DFT results

According to r2SCAN meta-GGA, LiNbIrAl (P-42m, no. 111) (-1.6% isotropic strain within the (100) plane) has a cell length c of 5.975 Å, a volumetric mass density of 9.111 g/cc, a mean NN distance of 2.607 Å, a shortest Al nearest-neighbour distance of 2.590 Å, a largest Al–ligand distance in the first coordination shell of 3.172 Å and an out-of-plane strain ε⊥ for the (100) orientation of 1.713 %.

At the PET-OMAD-S (machine-learned potential) level, Pb4Si7C (Pm, no. 6) (remark: without LO-TO splitting) shows a highest Γ-point phonon frequency of 769 cm^-1.

According to DFT (PBEsol), Mn4FePtNi4 (P4mm) (-0.8% biaxial strain in the (001) plane) has a magnetic moment of 1.98 μB/atom.

According to r2SCAN meta-GGA, B2 CoFe has a density of electronic states g(E) within roughly 0.2 eV on either side of the Fermi level of 0.356 states/eV per atom, a mean magnitude of the group velocity on the Fermi surface of 5.907 10⁵ m/s, a degree of spin polarisation around EF of -22.04 % and a largest on-site spin moment of 3.106 μB. Experimentally, it has an ordered moment of 3 μB (B2, for Fe, ordered alloy, approximate value, polarised neutron diffraction).

At the rMGGAC level, Ba2MnNbO6 (Fm-3m, no. 225) (NSP calculation) shows a density of electronic states g(E) within roughly 0.4 eV on either side of the Fermi level of 0.564 states/eV per atom.

According to HSE12, Y2Pt4In3 (P-3m1, no. 164) has a density of electronic states g(E) within roughly 0.2 eV on either side of the Fermi level of 0.336 states/eV per atom.

According to r2SCAN meta-GGA, KHf2PbS6 (C2/c, no. 15) has a V/N of 25.4 Å³/atom.

At the SevenNet-l3i5 (machine-learned potential) level, ZrAgF6 (Fm-3m, no. 225) shows a shear modulus (VRH average) of 3.03 GPa, a Hill-averaged Young's modulus of 8.98 GPa, a c11 of 78.79 GPa, a c12 of 76.39 GPa, a c44 of 5.53 GPa and a Poisson's ratio νH in the Hill approximation of 0.481.

According to DFT (PBEsol), Sc4Mn2Fe2Si3Ge (Pm, no. 6) (+3% isotropic strain within the (010) plane) has a V/N of 15.1 Å³/atom.

At the DFT (PBEsol) level, Sr8TiRuO12 (R-3, no. 148) shows a V/N of 14.5 Å³/atom.

According to DFT (PBEsol), Co2AlSi (Fm-3m, no. 225) (FM spin arrangement) has an E_form of -0.60 eV atom⁻¹.

At the EV93 level, ScHOSe (P21/m, no. 11) shows a CBM effective mass of 1.23 m0.

At the PET-MAD-S 1.6 (machine-learned potential) level, MgCd2Hg2Te5 (I-4m2, no. 119) (-1% strain applied along the [001] axis) shows a strain energy of 0.168 meV atom⁻¹ and an axial stress under uniaxial loading (tensile positive) of -0.147 GPa.

According to DFT (PBEsol), Ca2Al3Ga5 (Amm2, no. 38) (+3% biaxial (010) strain at constant perpendicular cell length) has a density of electronic states g(E) within roughly 0.2 eV on either side of the Fermi level of 0.239 states/eV per atom, a strain energy of 15.11 meV atom⁻¹ and a mean in-plane stress σ∥ (positive = tensile) of 3.754 GPa.

According to DFT (PBEsol), GdTiO3 (P63/mmc, no. 194) has an E_form of -3.26 eV atom⁻¹.

According to HSE06 hybrid DFT, Sc2OsPd (P4/mmm, no. 123) (at the lattice parameters of Sc2OsNi) (remark: doubtful) has a mean magnitude of the group velocity on the Fermi surface of 6.145 10⁵ m/s.